Calculations on BiRh2Te3 (space group P21) with r²SCAN yield a theoretical band gap of 0.00 eV.

With HSE06, we obtain for tetragonal Na3SbS4 (space group P-421c) a theoretical band gap of 3.12 eV.

Calculations on Sr4GeSi (space group R-3m, no. 166) with LAK yield a theoretical band gap of 0.75 eV.

With r²SCANh, we obtain for HfPtGe (space group P63mc, no. 186) a theoretical band gap of 0.90 eV.

With r²SCAN, we obtain for MgSi10B2O24 (space group Cm, no. 8) a theoretical band gap of 5.84 eV.

With r²SCAN+rVV10, we obtain for W5NiSi10P20 (space group Cmc21, no. 36) a theoretical band gap of 0.69 eV.

Calculations on SiSe2 (space group P2/c) with r²SCAN+rVV10 yield a theoretical band gap of 2.15 eV. When SiSe2 (phase not stated) is measured, the band gap is 2.4 eV.

With DD-r²SCANH with spin-orbit coupling, we obtain for InAl3Sb4 (space group Pmn21, no. 31) a theoretical band gap of 1.30 eV.

With HSE06, we obtain for KAl4O2N3 (space group P-4m2, no. 115) a theoretical band gap of 5.15 eV.

With HSE06, we obtain for WP8O12 (space group R-3m, no. 166) a theoretical band gap of 3.39 eV.

Calculations on CoSc2HfO6 (space group Ibca) with r²SCAN+U yield a theoretical band gap of 3.48 eV.

Calculations on Hg2Tl7 (space group P-3m1, no. 164) with r²SCAN+rVV10 yield a theoretical band gap of 0.00 eV.

With HSE06, we obtain for ilmenite-type magnesium metastannate (space group R-3, no. 148) a theoretical band gap of 4.51 eV. In the lab, MgSnO3 (phase not stated) shows an optical gap of 3.38 eV (film, direct allowed, spray-deposited from 1:1 Mg:Sn solution, annealed at 500 C, Tauc plot).

Calculations on Lu3Al3Ti2O12 (space group Ia-3d, no. 230) with HSE06 yield a theoretical band gap of 2.92 eV.

Calculations on Na3SeF (space group P4/mbm, no. 127) with HSE06 yield a theoretical band gap of 3.29 eV.

Calculations on La2SbN (space group C2/c, no. 15) with HSE06 yield a theoretical band gap of 0.87 eV.

Calculations on lithiotantite (LiTa3O8) with DD-r²SCANH with spin-orbit coupling yield a theoretical band gap of 5.96 eV.

With r²SCAN, we obtain for calcium peroxide (CaO2) (space group Immm, no. 71) (no spin) a theoretical band gap of 2.57 eV.

Calculations on Y3SiN4F (space group I4/mcm, no. 140) with HSE06 yield a theoretical band gap of 3.02 eV.

Calculations on Ag2MgSn2Cl8 (space group Pnn2, no. 34) with r²SCAN+rVV10 yield a theoretical band gap of 2.84 eV.

With HSE06, we obtain for YBiFeCrO6 (space group Pc, no. 7) a theoretical band gap of 2.56 eV.

Calculations on In4Se3 (space group Pnnm) with DD-RSH-CAM with spin-orbit coupling yield a theoretical band gap of 0.58 eV. When it is measured, the band gap is 0.65 eV.

Calculations on MgAl30O45 (space group R3, no. 146) with HSE06 yield a theoretical band gap of 4.38 eV.

Calculations on Mg3Co2Sc2O8 (space group Fmmm, no. 69) with HSE06 yield a theoretical band gap of 3.95 eV.